At the PBEsol level, the band of the antisymmetric C-H stretch of CH3 bonded to Si (6 modes per cell) at the reacting site after the step Hf-O-H* + SiMe3(NMe2) → Hf-O-SiMe3* + HNMe2 (earlier: HfCl4 binds at O-H and loses Cl as HCl, then H2O replaces the grafted group's Cl with OH, releasing HCl (three times)) on α-cristobalite SiO2(101) with 4.9 single silanols per nm² (1.6 nm² cell) (remark: not checked against measurements; another conformer than in r2SCAN+rVV10; a dipole slope is far from the other methods'; the product may have lower forms; rough, from few k-points) shows an infrared intensity (per cell, summed over both in-plane directions) of 330 km/mol.
According to r2SCAN, the P-P pair (P_In–P_In) in indium(III) phosphide (charge -2, C1 symmetry, local vibrational mode: the 5th highest of 10 found about its light atoms) (remark: further local modes may be missing) has a share of the mode's kinetic energy (on a P 2.25 Å from the defect's P) of 0.34, a share of the mode's kinetic energy (on the other of the defect's two P) of 0.24, a share of the mode's kinetic energy (on a P 2.23 Å from the defect's P) of 0.14, a share of the mode's kinetic energy (on a P 2.17 Å from the defect's P) of 0.08, a share of the mode's kinetic energy (on a P 2.22 Å from the defect's P) of 0.07 and a share of the mode's kinetic energy (on one of the defect's two P) of 0.07.